Simulation summary

Nb3IrRu2 [P4/mmm] was studied in hybrid DFT (HSE06), where its theoretical band-gap energy equals 0.00 eV.
Within DFT (PBEsol), ZnIn2SnP4 [I-42m] is found to have a theoretical band-gap energy of 0.63 eV.